First-principles data

Task: estimate the DFT (r2SCAN) result for Ni2Mo5 [C2/m, monoclinic].
Answer: density of states within about 0.2 eV of the Fermi level 0.781 states/eV per atom